At the ωB97X-D3(BJ) level, gaseous GeMe3(OtBu)⁺ (doublet, cation of: (tert-butoxy)trimethylgermane) shows a Hirshfeld charge on Ge of 0.52 e, a charge per CH3 ligand (Hirshfeld) of 0.01 e, a net charge on the t-BuO group from Hirshfeld population analysis of 0.44 e, a Ge Hirshfeld spin population of 0.02, a Hirshfeld fragment spin population per methyl ligand of 0.02 and a Hirshfeld spin population of the tert-butoxy group of 0.95.
According to ωB97X-D3(BJ), gaseous GeCl4(py)⁺ (doublet, in loosely held pieces, cation of: tetrachloro(pyridine)germanium) (remark: DFT may falsely share the charge between the ion's pieces) has a Hirshfeld charge on Ge of 0.44 e, a lowest Cl Hirshfeld atomic charge of -0.07 e, a maximum Hirshfeld partial charge among the Cl atoms of 0.01 e, a Ge Hirshfeld spin population of 0.01, a lowest Hirshfeld spin population among the chlorine atoms of 0.00 and a maximum Hirshfeld spin population on a single Cl atom of 0.25.
According to ωB97X-D3(BJ), gaseous GeH2(PH3)⁺ (doublet, cation of: dihydrido(phosphine)germanium) has a Hirshfeld charge on Ge of 0.39 e, a partial charge (Hirshfeld) per terminal H on the central Ge of 0.01 e, a net Hirshfeld charge of the phosphine fragment of 0.59 e, a Ge Hirshfeld spin population of 0.78, a Hirshfeld spin density on each terminal H of the central Ge atom of 0.06 and a Hirshfeld spin on the phosphine ligand of 0.11.
At the ωB97X-D3(BJ) level, gaseous GeCl(OH)⁻ (doublet, anion of: chloro(hydroxo)germanium) shows a Hirshfeld charge on Ge of -0.24 e, a Hirshfeld charge on Cl of -0.43 e, a Hirshfeld charge of the hydroxo ligand of -0.33 e, a Ge Hirshfeld spin population of 0.86, a Cl Hirshfeld spin population of 0.06 and a sum of Hirshfeld spin populations on O and H of the hydroxo ligand of 0.08.
At the ωB97X-D3(BJ) level, gaseous GeHF2Cl⁺ (doublet, cation of: chlorodifluorogermane) shows a Hirshfeld charge on Ge of 0.78 e, a Hirshfeld charge on H of 0.07 e, a Hirshfeld atomic charge of each F of -0.14 e, a Hirshfeld charge on Cl of 0.44 e, a Ge Hirshfeld spin population of 0.02 and a H Hirshfeld spin population of 0.00.
At the ωB97X-D3(BJ) level, gaseous GeMe2(CF3) (name: dimethyl(trifluoromethyl)germanium) shows a Hirshfeld charge on Ge of 0.29 e, a charge per CH3 ligand (Hirshfeld) of -0.05 e, a CF3 Hirshfeld charge of -0.19 e, a Ge Hirshfeld spin population of 0.74, a Hirshfeld fragment spin population per methyl ligand of 0.09 and a Hirshfeld spin density on the CF3 group of 0.08.